First-principles data

With r²SCAN, we obtain for Si3CSn2 (P3m1) (+1.5% biaxial strain in the (0001) plane) a strain energy per atom of 5.326 meV/atom and an average in-plane normal stress (+ tensile, − compressive) of 2.692 GPa. With GGA-PBEsol, we obtain for WMoO6 (Fm-3m) (+3% biaxial strain in the (001) plane, other dimensions held) a strain energy per atom of 39.58 meV/atom and an average in-plane normal stress (+ tensile, − compressive) of 15.38 GPa. Calculations on PdPtNi2O4 (C2/m) (+2.4% biaxial strain in the (100) plane, other dimensions held) with MACE-MPA-0 (machine-learned potential) yield a strain energy per atom of 8.926 meV/atom and an average in-plane normal stress (+ tensile, − compressive) of 5.116 GPa. Calculations on Pt6PbSb (P4/mmm) (+1.5% uniaxial strain along [110], other dimensions held) with PET-OMat-S (machine-learned potential) yield a strain energy per atom of 2.362 meV/atom and a σ_uniaxial (tensile > 0) of 2.768 GPa.